{"compound": "ZnCd3As4O14", "space_group": "C2, no. 5", "method": "GGA-PBEsol", "remark": "doubtful: the cell and its end members may not have kept one structure", "mixing enthalpy with respect to C2/c Zn2As2O7 and C2/c Cd2As2O7 [meV per atom]": 1.014}